Simulation summary

r2SCAN + transition-state theory with a kT/h prefactor run on Si dangling bond back-bonded to three O atoms near the SiO₂/Si(001) interface, 3.1 Å into the amorphous SiO2 from interface 1, total charge 0, reaction: Si-H + H2O → Si-OH + H2 (remark: one path at one site in one model; not checked against measurements) finished: log10 of the zero-point-corrected forward rate per second (at 125 °C) = -6.8, log10 of the zero-point-corrected forward rate per second (at 400 °C) = 1.5, log10 of the zero-point-corrected reverse rate per second (at 125 °C) = -18.5, log10 of the zero-point-corrected reverse rate per second (at 400 °C) = -5.4